formula	method	work of separation per unit area [J m⁻²]	minimum distance across the interface d$_{min}$ [angstrom]	dipole potential step across the interface [eV]
P3121 Te(10-10) on P63mc CdSe(11-20)	r2SCAN+rVV10	0.216	3.25	-0.180